According to rev-vdW-DF2, CH$_3$O adsorbed on CO-precovered Ru(0001) with 9.8 CO per nm² (1.02 nm² surface supercell) has a shortest adsorbate-to-substrate O–Ru bond distance of 2.16 Å, a largest C-H bond length inside the adsorbate of 1.10 Å and a C-O bond length of the adsorbed species of 1.46 Å.